Calculated properties

Formula & System & Theory & Remark & O 1s binding energy relative to the average for oxygen in the defect-free film [eV] \\
\hline
a-InGaZnO$_{4}$ (low density, 5.24 g/cc) & O atom (neighbours Ga at 1.79 Å (which has 4 O), Ga at 1.79 Å (4 O); 2.98 Å from the defect) at an O vacancy (charge +2; the missing O was bonded to 2 In and 2 Zn; nearest metals Zn at 2.3 Å, Zn at 3.1 Å, In at 3.1 Å and In at 3.2 Å) & LAK ΔSCF on r2SCAN geometries & not checked against measurements; a learned potential made the glass; without the cell's charged background, about 0.2 eV higher per unit of positive charge & -0.52 \\